Calculated properties

r²SCAN gives Ag3RhHfO5 (space group C2/m) a calculated density of 8.18 g/cm³, an energy relative to competing phases of 69 meV/atom and an atomisation energy per atom of 4.87 eV atom⁻¹.